DFT results

With r²SCAN, we obtain for TiSi2 on top of Si (111), with Se segregated at the interface an interfacial energy γ of 1.16 J/m^2. With r²SCAN with HSE06 band edges, we obtain for Ir on top of Ga2AsSb (001) (remark: this method failed a lab check: a barrier's change between two contacts on one III–V crystal; this method failed a lab check: a barrier's change between two nitrides or other such compounds on Si or Ge) an electron Schottky barrier of -0.21 eV and a hole Schottky barrier of 0.63 eV. Calculations on the 4H-SiC–a-Sc0.9B0.1O1.5 interface with dielectric-dependent PBE0 (remark: a learned potential made the glass) yield a calculated Eg of the dielectric of 6.050 eV. With r²SCAN+rVV10, we obtain for a fluorite CaF2 (110)/rutile RuO2 (100) stack (remark: this method missed its lab check) a film material's bulk k-value (static, out-of-plane) of 7.05 and a bulk ε∞ of the film material along the surface normal of 2.20.